Simulation summary

GaAu3Mg4 (R-3m) was studied in HSE06 hybrid DFT (remark: doubtful: it includes the strain energy of another functional's geometry), where its ΔEf equals -0.47 eV per atom.

Within DFT-LDA, Ga2Ni2Sr (I4/mmm) (remark: doubtful: it includes the strain energy of another functional's geometry) is found to have a ΔEf of -0.41 eV per atom.

Within PET-MAD-S 1.6 (machine-learned potential), SnHgAg2S2Te2 (Fmm2) is found to have a bulk modulus B0 of 45 GPa.

Within PBEsol+SOC, Pt3Pu (P4/mmm) (remark: not the ground state) is found to have an electronic density of states near the Fermi level (within about 0.4 eV) of 1.788 states/eV per atom, a highest spin moment of any atom of 4.017 μB and a largest single-atom μ_orb (magnitude) of 3.691 μB.

Within r2SCAN meta-GGA, SrSe2 (C2/c) is found to have a Hill shear modulus of 17.71 GPa, an E_VRH of 45.99 GPa, a Poisson's ratio (Voigt–Reuss–Hill average) of 0.298, a longitudinal sound velocity vl (polycrystalline) of 3.651 km/s and a vt (polycrystal) of 1.956 km/s.

Within r2SCAN+rVV10, WZn12 (Im-3) is found to have an electronic density of states near the Fermi level (within about 0.4 eV) of 0.266 states/eV per atom.

Within DFT (PBEsol), Ge6SnSSe6 (R3m) (remark: doubtful: it relaxed to a cell whose proportions differ from the given one's by over 8%) is found to have a Hill shear modulus of 29.57 GPa, an E_VRH of 73.74 GPa, an elastic stiffness constant C11 of 112.9 GPa, an elastic stiffness constant C12 of 24.51 GPa, an elastic stiffness constant C13 of 31.50 GPa and an elastic stiffness constant C33 of 56.22 GPa.

La2AlInO6 (R-3) was studied in DFT (PBEsol), where its median of the energy distribution of optical transitions equals 8.233 eV.

BaRhO6Cl (P312) was studied in RPA@r2SCAN, where its ΔEf equals -0.63 eV per atom.

Within DFT-LDA, Ca4As2HBr (R3m) (R3m site ordering, fraction of unlike pairs = 30%) is found to have an electronic density of states near the Fermi level (within about 0.4 eV) of 0.367 states/eV per atom.

In2AgAsS2 (I-4m2) was studied in DFT (PBEsol), where its bulk modulus B0 equals 60 GPa.

C10H6O6 (C2/c) (pressurized to 0.5 GPa) was studied in r2SCAN-L, where its calculated min. direct gap equals 2.370 eV.

Ni4CoMn2 (Imm2) was studied in DFT (PBEsol) (remark: doubtful), where its mass per unit volume equals 9.092 g/cm^3, its mean nearest-neighbour (NN) spacing equals 2.435 angstrom, its lattice parameter a equals 2.454 angstrom, its length of lattice vector b equals 3.496 angstrom, its cell length c equals 17.18 angstrom and its mean bond length between the Mn site and its 12 nearest neighbours equals 2.461 angstrom.

GaZr4SiC2 (P-6m2) (+2.4% equibiaxial strain in (10-10), other strain components zero) was studied in r2SCAN meta-GGA, where its mean nearest-neighbour (NN) spacing equals 2.476 angstrom, its shortest Zr nearest-neighbour distance equals 2.301 angstrom and its longest center-to-vertex distance in the Zr coordination polyhedron equals 2.351 angstrom.

AlInCu2Se4 (Ama2) was studied in DFT (PBEsol), where its ΔEf equals -0.47 eV per atom.

C10H24Cu2N4O8 (P-1) was studied in HSE12s (remark: not the ground state), where its magnetization M equals 0.04 μB/atom.

C12H18Cd2Cl4N6S2 (P-1) was studied in PET-OMat-S+D3(BJ) (machine-learned potential), where its ΔEf equals -0.30 eV per atom.

double perovskite TaLa2LiO6 was studied in TM, where its atomic volume equals 12.7 A^3/atom.

Within r2SCAN meta-GGA, Cu3NbS4 (I-42m) is found to have a mass per unit volume of 4.579 g/cm^3, a mean nearest-neighbour (NN) spacing of 2.292 angstrom, a lattice parameter a of 5.319 angstrom, a cell length c of 10.56 angstrom and a mean bond length between the S site and its 4 nearest neighbours of 2.297 angstrom.

Within PET-OMat-S (machine-learned potential), CrTiWC3 (P-6m2) (P-6m2 site ordering, fraction of unlike pairs = 14%) is found to have an atomic volume of 9.8 A^3/atom.

SnNiMn (P63/mmc) (at the lattice parameters of MnNiGe) was studied in DFT (PBEsol), where its magnetization M equals 0.83 μB/atom.

Within r2SCAN meta-GGA, TbNaO2 (R-3m) is found to have a calculated Eg of 1.30 eV.

Cd6S2Se3Te (Pm) (uniaxially strained by +1.6% along [001], zero transverse strain) was studied in PBEsol+D3, where its electron effective mass m* equals 0.06 m0.

LiAlSnSe4 (I-4) was studied in r2SCAN meta-GGA, where its strong-absorption onset (α = 10 μm⁻¹) equals 2.543 eV, its reflectance R at λ = 589 nm equals 23.26 %, its 589 nm refractive index equals 2.863, its Im(ñ) at 589 nm equals 0.014, its 193 nm refractive index equals 2.107 and its Im(ñ) at 193 nm equals 1.814.